Formula; Symmetry; System; Method; Remark; Result
TiWMn; I4mm; -; HSE; -; density of states within about 0.4 eV of the Fermi level 0.305 states/eV per atom
Ta; Im-3m; -; rSCAN; -; density of states within about 0.4 eV of the Fermi level 1.301 states/eV per atom
NiFeTa3; Cmmm, No. 65; superlattice period 1 + 1; GGA-PBEsol; -; "density of states within about 0.4 eV of the Fermi level 0.999 states/eV per atom; spin polarisation near the Fermi level -17.75 %; largest spin moment on one atom 1.643 μB"
PdRuY; Imma, No. 74; -; GGA-PBEsol; -; density of states within about 0.4 eV of the Fermi level 0.713 states/eV per atom
W2FeMnP4; P-3m1, No. 164; superlattice period 1 + 1; r²SCAN; -; "density of states within about 0.4 eV of the Fermi level 0.423 states/eV per atom; spin polarisation near the Fermi level -38.40 %; largest spin moment on one atom 2.612 μB"
Zn4CuCa2Ge3; P-4m2, No. 115; -; HSE; -; density of states within about 0.4 eV of the Fermi level 0.215 states/eV per atom
Ag2YbLiSb2; P-3m1, No. 164; -; LAK; -; density of states within about 0.4 eV of the Fermi level 0.108 states/eV per atom
Ga2RuIr; Fm-3m; -; vdW-DF2; -; density of states within about 0.4 eV of the Fermi level 0.370 states/eV per atom
1T-VSeS; P3m1, No. 156; superlattice period 1 + 1; MS1; -; density of states within about 0.4 eV of the Fermi level 0.624 states/eV per atom
AgCu6In; P-6m2; -; r²SCAN; doubtful: the k-mesh, or the interpolation on it, may be too coarse; density of states within about 0.4 eV of the Fermi level 0.242 states/eV per atom
Mn2Co2SiGe; P-6m2; 1 + 1 superlattice; GGA-PBEsol; -; "density of states within about 0.4 eV of the Fermi level 0.797 states/eV per atom; spin polarisation near the Fermi level -14.69 %; largest spin moment on one atom 2.289 μB; magnetocrystalline anisotropy (positive for an easy axis) -0.027 meV/atom; magnetocrystalline anisotropy per volume (positive for an easy axis) -0.379 MJ/m³; orbital moment of the most magnetic element 0.013 μB"
InCuAu4; Cmmm, No. 65; -; r²SCAN; -; density of states within about 0.4 eV of the Fermi level 0.278 states/eV per atom
MoVGe4; Cmmm, No. 65; superlattice period 1 + 1; GGA-PBEsol; -; "density of states within about 0.4 eV of the Fermi level 0.387 states/eV per atom; shear modulus (Hill average) 128.6 GPa; Young's modulus (Hill average) 305.8 GPa; Poisson's ratio (Hill average) 0.189; longitudinal speed of sound in a polycrystal 6.356 km/s; transverse speed of sound in a polycrystal 3.935 km/s"
Sn4S4Se3Te; P3m1; -; LDA; -; density of states within about 0.4 eV of the Fermi level 0.175 states/eV per atom
TaNiPt; Amm2; 1 + 1 superlattice; r²SCAN; -; density of states within about 0.4 eV of the Fermi level 0.404 states/eV per atom
Al4FeMn; P4/mmm, No. 123; -; LDA; -; "density of states within about 0.4 eV of the Fermi level 0.585 states/eV per atom; spin polarisation near the Fermi level -37.08 %; largest spin moment on one atom 0.940 μB"